Calculated properties

When Sc2SiSe (space group Cmcm, No. 63) is calculated with r2SCAN, the formation energy is -1.37 eV/atom. We ran r²SCAN+rVV10 on Y3CBi (space group Cmmm, No. 65) and found that its density is 6.74 g/cm³, its energy above competing phases is -12 meV/atom, its cohesive energy is 5.39 eV/atom and its states at Fermi level is 0.49 per eV per atom. We ran BSE on r²SCAN on TaSbO5 (space group C2/c, No. 15) and found that its linear dichroism of the O K edge is 2.31 Mb and its depth of the O K edge's first peak under the conduction band by the Bethe-Salpeter equation is 0.2 eV. We ran r2SCAN on K2AuSb (space group Cmcm, No. 63) and found that its shear modulus is 9 GPa and its Young's modulus is 23 GPa. When B2 LuMg (space group Pm-3m, No. 221) is calculated with r2SCAN, the density is 6.44 g/cm³, the energy above competing phases is -6 meV/atom, the cohesive energy is 3.07 eV/atom and the states at Fermi level is 1.00 per eV per atom. When NdScCl3 (space group C2/m, No. 12) is calculated with r²SCAN+rVV10, the lattice thermal conductivity along a at 300 K by the Boltzmann equation in r2SCAN is 1.55 W/(m K), the lattice thermal conductivity along b at 300 K by the Boltzmann equation in r2SCAN is 7.68 W/(m K), the lattice thermal conductivity along c at 300 K by the Boltzmann equation in r2SCAN is 2.24 W/(m K), the free path beyond which half of the heat is carried at 300 K by the Boltzmann equation in r2SCAN is 28.0 nm, the mean lattice thermal conductivity with one isotope of each element at 300 K by the Boltzmann equation in r2SCAN is 4.29 W/(m K) and the share of the heat-carrying phonons' scattering that is by four-phonon collisions at 300 K by the Boltzmann equation in r2SCAN is 6.4 %. When Tb3Co2Zn3 (space group Cmcm, No. 63) (double counting: fixed, bands: r2scan, kelvin: 600, wavelength: 5000) is calculated with r²SCAN+DMFT at 600 K with a fixed double counting (remark: 4f levels left out), the paramagnet's gap in DMFT's optics is 0.0 eV, the reflectance at 5000 nm by DMFT is 86 %, the absorption coefficient at 5000 nm by DMFT is 30.3 per μm, the weight of the conductivity under 0.5 eV by DMFT, as a share of the bands' is 95 %, the solar absorptance of a flat surface by DMFT is 36.5 % and the daylight transmittance of a metal's 10 nm film by DMFT is 22 %. We ran Boltzmann equation in r²SCAN, with Te's mass set to 79 on Cu2MgSnTe4 (space group I-42m, No. 121) (temperature: 300, mass of: Te, mass: 79.0) and found that its mean lattice thermal conductivity at 300 K by the Boltzmann equation in r2SCAN, with one element's mass changed is 5.47 W/(m K), its lattice thermal conductivity in its best direction at 300 K by the Boltzmann equation in r2SCAN, with one element's mass changed is 5.68 W/(m K), its lattice thermal conductivity in its worst direction at 300 K by the Boltzmann equation in r2SCAN, with one element's mass changed is 5.06 W/(m K), its ratio of the best direction's lattice thermal conductivity to the worst's at 300 K by the Boltzmann equation in r2SCAN, with one element's mass changed is 1.12, its mean lattice thermal conductivity with one isotope of each element at 300 K by the Boltzmann equation in r2SCAN, with one element's mass changed is 5.54 W/(m K) and its mean width of the phonons, as a share of their frequency, at 300 K by the Boltzmann equation in r2SCAN, with one element's mass changed is 1.89 %.